Computed values

According to PBEsol, an Ag-on-Pt substitution in TiMnPtAl in F-43m (1 in 8) has a theoretical E_LUMO − E_HOMO of 0.000 eV. At the r2SCAN level, ordered MgSe0.5S0.5 in P4/mmm shows a theoretical band gap of 2.88 eV. According to r2SCAN+rVV10, a neutral C interstitial in Nb3Ru in Fm-3m (32-atom cell, from the pure elements) has a ΔE_f of 0.56 eV. According to DD-RSH-CAM, ThCoSb in F-43m has a theoretical maximum bandgap in the neighbourhood of the Fermi energy of 0.890 eV and a theoretical E_LUMO − E_HOMO of 0.890 eV. At the BEEF-vdW level, Mg2ZnN2 in C2/m shows an electron effective mass of 0.19 m0. According to rev-vdW-DF2, AsSb4P in Cm has an E_f of 0.08 eV per atom. According to PBEsol, an Au-on-Mn substitution in MnN (manganese mononitride) in I4/mmm (1 in 16) has an electronic DOS in a window of about ±0.4 eV centered on the Fermi energy of 0.514 states/eV per atom, a spin polarization P close to the Fermi level of 9.45 %, a net spin magnetisation per cell of 4.394 Bohr magnetons and a largest on-site spin moment of 2.883 Bohr magnetons. At the r2SCAN+D3(BJ)-ATM level, the (111) surface of Sc6Sn2N in Fm-3m (10.3 Å film) shows an electron work function of 3.81 eV. At the PBEsol level, V7W2Mo2 in C2/m shows a volume of 13.8 Å³/atom. At the MACE-MPA-0 (machine-learned potential) level, ordered Ba0.375Sr0.625S in Amm2 shows a volume of 30.1 Å³/atom. At the r2SCAN+rVV10 level, a Sb-on-Se substitution (site 2 of 2) in Zn8S3Se2Te3 in Pm (1 in 4) shows a ΔE_sub of 2.18 eV. According to r2SCAN, a neutral Ni monovacancy (site 3 of 3) in Ni3Cu in I4/mmm (32-atom cell) has a mean outward NN displacement Δr around the defect of -0.022 angstrom and a maximum host-atom displacement of 0.056 angstrom.